Calculated properties

Q: What does HSE06 hybrid DFT give for LaRh2B2C (I4/mmm) (r2SCAN-optimized geometry)?
A: The ρ₀λ product along a (constant mean free path approximation) is 13.3 ×10⁻¹⁶ Ω m², the product of bulk resistivity and electron mean free path for current along c, with constant mean free path is 20.1 ×10⁻¹⁶ Ω m² and the constant-mean-free-path ρλ (harmonic mean over the three principal axes) is 15.0 ×10⁻¹⁶ Ω m².

Q: What does r2SCAN with spin–orbit coupling give for D022 HfGa3 (I4/mmm) (remark: not checked against measurements)?
A: The ρ₀λ product along a (constant mean free path approximation) is 14.6 ×10⁻¹⁶ Ω m², the product of bulk resistivity and electron mean free path for current along c, with constant mean free path is 16.3 ×10⁻¹⁶ Ω m² and the directionally averaged resistivity–mean free path product, constant-λ approximation is 15.1 ×10⁻¹⁶ Ω m².

Task: estimate the r2SCAN meta-GGA result for L12 MgAg3 (Pm-3m) (r2SCAN-optimized geometry).
Answer: product of bulk resistivity and electron mean free path, ρ₀λ, for constant mean free path 8.59 ×10⁻¹⁶ Ω m²

Task: estimate the LAK result for YAuGe (P6_3mc) (r2SCAN-optimized geometry).
Answer: ρ₀λ product along a (constant mean free path approximation) 117 ×10⁻¹⁶ Ω m², product of bulk resistivity and electron mean free path for current along c, with constant mean free path 330 ×10⁻¹⁶ Ω m² and constant-mean-free-path ρλ (harmonic mean over the three principal axes) 149 ×10⁻¹⁶ Ω m²

Task: estimate the RPBE result for LaOs2Si2 (I4/mmm) (remark: not checked against measurements).
Answer: ρ₀λ product along a (constant mean free path approximation) 20.5 ×10⁻¹⁶ Ω m², product of bulk resistivity and electron mean free path for current along c, with constant mean free path 9.96 ×10⁻¹⁶ Ω m² and directionally averaged resistivity–mean free path product, constant-λ approximation 15.2 ×10⁻¹⁶ Ω m²

Q: What does r2SCAN with spin–orbit coupling give for Lu3SnC (Pm-3m) (r2SCAN-optimized geometry)?
A: The product of bulk resistivity and electron mean free path, ρ₀λ, for constant mean free path is 20.7 ×10⁻¹⁶ Ω m².

Q: What does r2SCAN with spin–orbit coupling give for HfNi2Si2 (I4/mmm) (r2SCAN-optimized geometry)?
A: The ρ₀λ product along a (constant mean free path approximation) is 11.9 ×10⁻¹⁶ Ω m², the product of bulk resistivity and electron mean free path for current along c, with constant mean free path is 7.23 ×10⁻¹⁶ Ω m² and the constant-mean-free-path ρλ (harmonic mean over the three principal axes) is 9.79 ×10⁻¹⁶ Ω m².

Q: What does HSE06 hybrid DFT give for V2CAs (P6_3/mmc) (r2SCAN-optimized geometry)?
A: The ρ₀λ product along a (constant mean free path approximation) is 15.2 ×10⁻¹⁶ Ω m², the product of bulk resistivity and electron mean free path for current along c, with constant mean free path is 9.30 ×10⁻¹⁶ Ω m² and the constant-mean-free-path ρλ (harmonic mean over the three principal axes) is 12.5 ×10⁻¹⁶ Ω m².

Q: What does HSE06 hybrid DFT give for LuCd3 (Cmcm) (r2SCAN-optimized geometry with lattice parameters c < a < b)?
A: The ρ₀λ product along a (constant mean free path approximation) is 22.5 ×10⁻¹⁶ Ω m², the b-axis ρ₀λ figure of merit in the constant-mean-free-path approximation is 17.0 ×10⁻¹⁶ Ω m², the product of bulk resistivity and electron mean free path for current along c, with constant mean free path is 11.3 ×10⁻¹⁶ Ω m² and the constant-mean-free-path ρλ (harmonic mean over the three principal axes) is 15.6 ×10⁻¹⁶ Ω m².

Q: What does r2SCAN meta-GGA give for LiIr3 (Imm2) (r2SCAN-relaxed structure, a < c < b)?
A: The ρ₀λ product along a (constant mean free path approximation) is 5.53 ×10⁻¹⁶ Ω m², the b-axis ρ₀λ figure of merit in the constant-mean-free-path approximation is 11.0 ×10⁻¹⁶ Ω m², the product of bulk resistivity and electron mean free path for current along c, with constant mean free path is 8.61 ×10⁻¹⁶ Ω m² and the constant-mean-free-path ρλ (harmonic mean over the three principal axes) is 7.73 ×10⁻¹⁶ Ω m².

Q: What does r2SCAN with spin–orbit coupling give for Rh3InPbS2 (R-3m) (r2SCAN-optimized geometry)?
A: The ρ₀λ product along a (constant mean free path approximation) is 40.7 ×10⁻¹⁶ Ω m², the product of bulk resistivity and electron mean free path for current along c, with constant mean free path is 128 ×10⁻¹⁶ Ω m² and the constant-mean-free-path ρλ (harmonic mean over the three principal axes) is 52.6 ×10⁻¹⁶ Ω m².

Task: estimate the r2SCAN with spin–orbit coupling result for WCoP (Pnma) (r2SCAN-relaxed structure, b < a < c).
Answer: ρ₀λ product along a (constant mean free path approximation) 49.2 ×10⁻¹⁶ Ω m², b-axis ρ₀λ figure of merit in the constant-mean-free-path approximation 15.9 ×10⁻¹⁶ Ω m², product of bulk resistivity and electron mean free path for current along c, with constant mean free path 23.5 ×10⁻¹⁶ Ω m² and constant-mean-free-path ρλ (harmonic mean over the three principal axes) 23.8 ×10⁻¹⁶ Ω m²

Q: What does TASK give for C15 HfMo2 (remark: not checked against measurements)?
A: The product of bulk resistivity and electron mean free path, ρ₀λ, for constant mean free path is 12.2 ×10⁻¹⁶ Ω m².

Task: estimate the DFT (PBEsol) result for BaCu4As2 (R-3m) (r2SCAN-optimized geometry).
Answer: ρ₀λ product along a (constant mean free path approximation) 22.3 ×10⁻¹⁶ Ω m², product of bulk resistivity and electron mean free path for current along c, with constant mean free path 33.6 ×10⁻¹⁶ Ω m² and constant-mean-free-path ρλ (harmonic mean over the three principal axes) 25.1 ×10⁻¹⁶ Ω m²

Q: What does LAK give for B2 ScCd (Pm-3m) (r2SCAN-optimized geometry)?
A: The product of bulk resistivity and electron mean free path, ρ₀λ, for constant mean free path is 11.9 ×10⁻¹⁶ Ω m².

Task: estimate the TASK result for MoNi3 (Pmmn) (axes labelled so that a is shorter than b) (remark: not checked against measurements).
Answer: ρ₀λ product along a (constant mean free path approximation) 20.8 ×10⁻¹⁶ Ω m², b-axis ρ₀λ figure of merit in the constant-mean-free-path approximation 4.73 ×10⁻¹⁶ Ω m², product of bulk resistivity and electron mean free path for current along c, with constant mean free path 29.4 ×10⁻¹⁶ Ω m² and directionally averaged resistivity–mean free path product, constant-λ approximation 10.2 ×10⁻¹⁶ Ω m²